| Compound | Case | Theory | Remark | IAO-derived net atomic charge q(O) in the ground state [e] |
|---|---|---|---|---|
| a-Al2O3-coated a-InGaZnO4 | O atom (bonded to 3 Al at 1.77 to 1.97 Å; 4.0 Å into the amorphous Al2O3 from the interface) in a stack | HSE06 | one small model of the interface | -0.88 |
| GaN with SiO2 films on its polar faces | O atom (bonded to 2 Si at 1.64 to 1.65 Å with an angle of 142°; 6.2 Å into the amorphous SiO2 from the interface at the Ga face (0001) of GaN) in a stack | HSE06 | one small model of the interface | -0.91 |
| structural model 2 of SiO2 on (001)-oriented Si | O atom (bonded to 1 H at 0.96 Å and 1 Si at 1.61 Å with an angle of 124°; 3.3 Å into the amorphous SiO2 from the interface) in a stack | HSE06 | one small model of the interface | -0.86 |
| HfO2 (orthorhombic, (100) orientation) on SiO2 (amorphous) | O atom (bonded to 1 Si at 1.64 Å and 2 Hf at 2.16 to 2.17 Å; 0.1 Å into the amorphous SiO2 from the interface) in a stack | HSE06 | one small model of the interface | -0.85 |
| a-ZrO2-coated a-Al2O3 | O atom (bonded to 4 Zr at 2.08 to 2.73 Å; 1.8 Å into the amorphous ZrO2 from the interface) in a stack | HSE06 | one small model of the interface | -0.82 |
| a-Al2O3-coated a-SiO2 | O atom (bonded to 4 Al at 1.80 to 2.13 Å; 2.4 Å into the amorphous Al2O3 from the interface) in a stack | HSE06 | one small model of the interface | -0.86 |
| GeO2/Ge(111) interface | O atom (bonded to 2 Ge at 1.74 Å with an angle of 135°; 5.5 Å into the amorphous GeO2 from the interface) in a stack | HSE06 | one small model of the interface | -0.84 |
| amorphous HfO2 film on a monolayer of MoS2 | O atom (bonded to 5 Hf at 2.10 to 2.71 Å; 4.4 Å from the defect's centre; 4.7 Å into the amorphous HfO2 from the interface) at an O vacancy (charge +2; 2.1 Å into the amorphous HfO2 from the interface) in a stack | HSE06 on HSE06+D3(BJ) geometries | one small model of the interface | -0.84 |